Pb4GeSn3 in Cm by PET-OMat-S (machine-learned potential) (remark: without LO-TO splitting) => ω_max(Γ) 176 cm⁻¹
NiCuAg4Ge2 in Pmm2 by PW91 => DOS within ~0.2 eV of E_F 0.352 states/eV per atom